When F–Si bond cleavage in adsorbed SiF on W(110), leaving F* and Si* is calculated with RPBE//rev-vdW-DF2 (remark: not checked against measurements), the reaction energy for separately adsorbed reactants and products is 0.52 eV.
When the etch step (*O)2Si(CH3)2 + HCl(g) → (*O)SiCl(CH3)2 + *OH (HCl breaking the Si-O back bond) on a-SiO2 with 4.1 Si-CH3 groups/nm² (at the Si that starts bonded to O at 1.64, O at 1.65, C at 1.84 and C at 1.85 Å, whose 1.65 Å bond breaks, 1.45 nm² cell) is calculated with r2SCAN+rVV10 (remark: may include the release of crowding strain; one patch of a glass that a learned potential made; one site of one small amorphous model), the vibrational zero-point correction to the product energy with respect to the infinitely separated reactants is 0.12 eV.
We ran LAK + Boltzmann transport with a constant mean free path on zirconium monochloride (ZrCl) [R-3m, no. 166] (r2SCAN structure) (remark: the same calculation in r2SCAN missed its lab check; without dispersion, so weakly bound layers or chains may lie too far apart; the lattice has imaginary phonons at 295 K in one or more functionals; the mean Hall coefficient's sign depends on the scattering that is assumed; so anisotropic that a polycrystal's value can lie far from the mean; numerically unsure, as it hardly conducts in one direction) and found that its ordinary Hall coefficient R_0 at 295 K in a weak field parallel to a (negative for electron-like carriers) is -205 ×10⁻¹⁰ m³/C, its ordinary weak-field Hall coefficient at 295 K with the field along the c axis (negative for electron-like carriers) is -24.1 ×10⁻¹⁰ m³/C and its direction-averaged ordinary low-field Hall coefficient R_H at 295 K (negative for electrons) is -145 ×10⁻¹⁰ m³/C.
We ran optB88-vdW//rev-vdW-DF2 on the reaction PhEt* + O* → cyclo[C(CHCH3)CHCHCHCHCH]* + OH* on Ru(0001) (PhEt: ethylbenzene) (remark: not checked against measurements) and found that its reaction energy for separately adsorbed reactants and products is 0.15 eV.
We ran PBEsol on HSE06 geometries on the mean line of the regular Si atoms inside the amorphous Si3N4 in a stack of Si3N4 film on the GaN(1-100) substrate (remark: one small model of the interface; the frozen core made Si's shifts 12% too large in test molecules) and found that its SD of the initial-state Si 2p CLS over atomic sites is 0.34 eV.
When the reaction Al(CH3CH(CH2)CH3)3Br* → Al(CH3CH(CH2)CH3)3* + Br* on Al-terminated Al3Ta(110) is calculated with RPBE//rev-vdW-DF2 (remark: this method puts whole depositions too far uphill), the reaction energy for separately adsorbed reactants and products is 0.27 eV.
We ran r2SCAN+rVV10 on an N atom (bonded to 2 C and Zr, and to Mo of the surface; one of 3 alike) of intact adsorbed ZrCp(NMe2)3 on bare Mo(110) (coverage 0.89 per nm²) and found that its smallest bonded N–C distance is 1.46 Å, its max. N-C bond distance is 1.47 Å, its d(N–Zr) is 2.24 Å, its r(N_ads–Mo_surf) is 2.28 Å and its height h above the top non-H atom of the adsorbate-free slab is 2.4 Å.
We ran PBEsol on r2SCAN+rVV10 geometries on a free-standing (010) film of 6 cation layers cut from polar orthorhombic (Pca21) HfO2 (polar axis c, with 2 HCl taken up on each face per 26 Å² cell) (remark: not checked against measurements; sensitive to the arrangement of H) and found that its magnitude of the vacuum-level offset between the two faces is 0.00 eV.
When the reaction O-[C4H12NSi]* + Ru(EtCp)2 → O-Ru(EtCp)* + [C4H12NSi]EtCp (Ru(EtCp)2 = bis(ethylcyclopentadienyl)ruthenium) at a full inhibitor layer of bis(dimethylamino)dimethylsilane (bound by SiMe2(NMe2)2 + H* → SiC4H12N* + C2H7N; 2.0 per nm²) on OH/NH-covered β-Si3N4(0001), with 6.0 OH nm⁻² and 6.0 NH nm⁻² (1.50 nm² cell, gas at 10 Pa) is calculated with transition-state theory on HSE06-D3(BJ)//r2SCAN+rVV10 (remark: not checked against measurements; from a constrained structure, not a true saddle; the final products' energy is unknown; the slab has a lower form; with estimated vibrations), the log10 of the net rate per site in s⁻¹ at 150 °C, for this reaction in the absence of competing ones is -99.1, the log10 of the net rate per site in s⁻¹ at 250 °C, for this reaction in the absence of competing ones is -80.4 and the log10 of the net rate per site in s⁻¹ at 350 °C, for this reaction in the absence of competing ones is -67.7.
When AlMe2(OiPr) adsorbed on Si(100)-(2×1), with one Cl on each dimer atom (coverage 0.85 per nm², intact) is calculated with r2SCAN+rVV10 (remark: not checked against measurements; counts from the monomer, though the vapour can be largely dimers; at best metastable, as a reacted form is lower in r2SCAN+rVV10), the binding energy to the surface (negative if bound) is -0.48 eV.
When a Si atom (bonded to 1 F at 1.58 Å and 3 O at 1.60 to 1.62 Å; bonded to the added F; 2.5 Å into the amorphous SiO2 from the interface) at an O vacancy with added 2 F (charge 0; 0.4 Å into the amorphous SiO2 from the interface) in a stack of SiO2/Si(001) (model 2) is calculated with PBEsol ΔSCF on HSE06 geometries (remark: atoms' shifts narrowly missed their lab check; one small model of the interface; the frozen core made Si's shifts 12% too large in test molecules; includes this model's interface dipole), the silicon 2p core-electron binding energy relative to its average inside the Si with the defect absent is 3.89 eV, the Si 2p initial-state shift with respect to the average binding energy in the interior of the silicon without the defect is 1.56 eV and the final-state relaxation part of the Si 2p chemical shift vs. the average line inside defect-free silicon is 2.33 eV.
We ran HSE06 on a substitutional silicon impurity at the nitrogen site in aluminum nitride (AlN) (net spin 1 μB at charge 0 and 0 μB at charge -1) (remark: such values missed their lab check) and found that its relaxation energy in charge state 0, from the equilibrium geometry of charge state -1 is 0.68 eV, its S_HR in charge state 0, from the geometry of charge state -1 is 12, its effective phonon energy at charge 0, 0/-1 configuration coordinate is 47 meV, its relaxation energy in charge state -1, from the equilibrium geometry of charge state 0 is 0.70 eV, its S_HR in charge state -1, from the geometry of charge state 0 is 12 and its effective phonon energy at charge -1, 0/-1 configuration coordinate is 48 meV.